Within r2SCAN ΔSCF, a Ga atom (neighbours O at 1.82, 1.83 and 1.87 Å; H at 1.62 Å; nearest metal Ga at 3.05 Å; 1.62 Å from the defect) at an O vacancy holding one H (charge -1; as H on metal; the missing O was bonded to 1 In, 1 Ga and 1 Zn; nearest metals Ga at 1.8 Å, Zn at 1.9 Å, In at 2.6 Å, Ga at 2.8 Å and Ga at 3.4 Å) in low-density non-crystalline InGaZnO4 (mass density 5.53 g/cm³) (remark: not checked against measurements; a learned potential made the glass; metals trap two of the electrons, and in HSE06 such forms are almost never as stable as charge +1; without the cell's charged background, about 0.2 eV higher per unit of positive charge) is found to have a Ga 2p core-level binding energy shift relative to the Ga average in the defect-free film of 0.83 eV. Within HSE06 ΔSCF on r2SCAN geometries, Ta_Ga in monoclinic Ga2O3 (charge +2, on the Ga site with 6 O at 1.94 to 2.07 Å, atom: Ga with 6 O at 1.90 to 2.18 Å, 3.1 Å from the defect) (remark: such values missed their lab check, which had only other elements) is found to have a Ga 2p core-level shift relative to the same site in the perfect crystal of 0.98 eV and a Ga 2p core-level binding energy shift relative to the average over Ga sites in the perfect crystal of 0.94 eV.